Calculated properties

Crystal; Symmetry; System; Method; Remark; Direction-averaged residual resistivity per atomic percent in the dilute limit [μΩ cm per at.%]
Al3Y; P63/mmc; interstitial O; RPBE + defect scattering theory; not checked against measurements; 38.0